Simulation summary

r2SCAN ΔSCF run on zinc-blende ZnSe, complex formed by a Li atom occupying a Zn lattice site and a Se vacancy defect, charge -1, atom: Se with 3 Zn at 2.41 Å and 1 Li at 2.47 Å, 2.5 Å from the defect (remark: such values missed their lab check, which had only other elements) finished: Se 3d core-level shift relative to the perfect crystal = -0.69 eV, initial-state component of the selenium 3d XPS chemical shift, referenced to the defect-free host = -0.78 eV, final-state contribution to the Se 3d core-level shift relative to the perfect crystal = 0.09 eV
r2SCAN ΔSCF run on silicon-I, complex formed by a substitutional Se dopant and a substitutional Te dopant, charge 0, atom: Se with 3 Si at 2.43 Å, part of the defect (remark: such values missed their lab check, which had only other elements; one k-point can split like atoms by about 0.3 eV; less sure, as charge may have moved towards the hole) finished: Se 3d core-level binding energy shift relative to substitutional Se on the Si site in charge state 0 = -0.89 eV, final-state component of the Se 3d CLS (vs. Se_Si with q = 0) = 0.04 eV
r2SCAN ΔSCF on HSE06+D3(BJ) geometries run on amorphous HfO2 on monolayer WSe2, Se atom (bonded to 3 W at 2.49 to 2.51 Å; 3.5 Å from the defect's centre; 1.4 Å into the monolayer WSe2 from the other interface) at a Se vacancy (charge -2; 1.6 Å into the monolayer WSe2 from the interface) in a stack (remark: atoms' shifts narrowly missed their lab check; one small model of the interface) finished: Se 3d core-level binding-energy shift relative to the mean line inside the defect-free monolayer WSe2 = -0.94 eV